Within GFN1-xTB (tight binding), tetragonal B2NAs (space group P-4m2, tetragonal) (+0.5% (110) biaxial strain) (remark: without LO-TO splitting) is found to have a maximum zone-center phonon frequency (no LO-TO splitting) of 846 cm^-1.